DFT results

## gallium at the (10-11)[1-210] symmetric tilt grain boundary in hcp ruthenium, lowest-energy site, one solute atom per 0.66 nm²
r2SCAN results
smallest Ga-Ru spacing around the Ga solute: 2.55 Å
QTAIM charge of the Ga solute: 0.39 e
gallium solute atomic volume from Voronoi analysis: 13.3 Å^3